Calculated properties

At the CCSD(T)//PBE0-D3(BJ) level, the gas-phase reaction GeH3(NMe2) → GeH2 + HNMe2 (remark: not checked against measurements) shows a ΔrH(298 K) of 150.6 kJ/mol. According to CCSD(T)//PBE0-D3(BJ), the gas-phase reaction GeH3I → GeH2 + HI (remark: not checked against measurements) has a ΔrH(298 K) of 220.8 kJ/mol. According to ωB97M(2)//PBE0-D3(BJ), the gas-phase reaction Te(NEtMe)2 + H2O → Te(NEtMe)(OH) + HNEtMe (remark: not checked against measurements) has a ΔrH(298 K) of 4.2 kJ/mol. According to PBE0-D3(BJ), the gas-phase reaction Ru(acac)3 + H2 → RuH(acac)2 + Hacac (acac: acetylacetonato) (remark: not checked against measurements) has a ΔrH(298 K) of 80.9 kJ/mol and a reaction entropy at 298 K and 1 bar of 96 J/(mol K).